First-principles data

According to PBEsol, orthorhombic WTiO4 (Cmmm, #65) (+2% uniaxial strain along [001]) has a density of states within about 0.2 eV of the Fermi energy of 0.619 states/eV per atom, an elastic strain energy of 3.716 meV per atom and an axial stress under uniaxial loading (tensile positive) of 5.593 GPa. According to PBEsol, Co5Mo3 (R32) (remark: doubtful) has a density of states within about 0.2 eV of the Fermi energy of 1.295 states/eV per atom. According to PBEsol, orthorhombic Pt2GeSi (Pmm2, #25) has a density of states within about 0.2 eV of the Fermi energy of 0.543 states/eV per atom and a ⟨vF⟩ of 5.567 10⁵ m/s. At the PBEsol level, trigonal In2GaP2Bi (P3m1, #156) shows a density of states within about 0.2 eV of the Fermi energy of 0.045 states/eV per atom. According to r2SCAN, Pd6InBBi (P-6) (on the lattice of Pd6AlBBi) has a density of states within about 0.2 eV of the Fermi energy of 0.306 states/eV per atom. At the revTPSS level, Zr2CSn MAX phase (+1.5% biaxial strain in the (0001) plane, other dimensions held) shows a density of states within about 0.2 eV of the Fermi energy of 0.393 states/eV per atom. According to PBEsol, hexagonal Ni2AsSb (P-6m2, #187) has a density of states within about 0.2 eV of the Fermi energy of 0.521 states/eV per atom and a ⟨vF⟩ of 5.847 10⁵ m/s. According to PBE, cubic MgCu3O4 (P-43m, #215) (at 12 GPa) (remark: doubtful) has a density of states within about 0.2 eV of the Fermi energy of 0.841 states/eV per atom and a spin polarization ratio near the Fermi energy of -29.74 %. At the PBEsol level, Nb2CAs MAX phase (-0.75% biaxial strain in the (0001) plane) shows a density of states within about 0.2 eV of the Fermi energy of 0.374 states/eV per atom, an elastic strain energy of 1.713 meV per atom and a mean in-plane normal stress in the tension-positive convention of -2.112 GPa. According to LDA, rhombohedral FePSe3 (R-3, #148) (at 6 GPa) (remark: doubtful) has a density of states within about 0.2 eV of the Fermi energy of 0.488 states/eV per atom. According to PBEsol, orthorhombic Pb4C3Ge (Amm2, #38) has a density of states within about 0.2 eV of the Fermi energy of 0.195 states/eV per atom. According to LDA, hexagonal PdCo5 (P-6m2, #187) (+1.2% biaxial strain in the (11-20) plane) has a density of states within about 0.2 eV of the Fermi energy of 0.976 states/eV per atom, a spin polarization ratio near the Fermi energy of -63.99 % and a maximum site-projected spin moment of 1.709 μ_B. At the r2SCAN level, Ta3CN2 (Amm2) shows a density of states within about 0.2 eV of the Fermi energy of 0.209 states/eV per atom. According to r2SCAN+rVV10, BaSrSi4 (P-3m1) has a density of states within about 0.2 eV of the Fermi energy of 0.238 states/eV per atom. At the MS2 level, rocksalt HfN (at 8 GPa) shows a density of states within about 0.2 eV of the Fermi energy of 0.287 states/eV per atom and a ⟨vF⟩ of 11.41 10⁵ m/s. According to PBE+D3(BJ), trigonal Li2VF6 (P-3m1, #164) (remark: doubtful: the average over energy may be far from the value at the Fermi level itself, and can even change the other way) has a density of states within about 0.2 eV of the Fermi energy of 0.810 states/eV per atom.